Calculated properties

## monoclinic Mg2Zn4S3Te3 (Cm, No. 8)
r2SCAN+rVV10+SOC results
remark: doubtful: it includes the strain energy of another functional's geometry
energy of mixing from Mg2STe and Zn2STe in the P3m1 structure: 8.937 meV/atom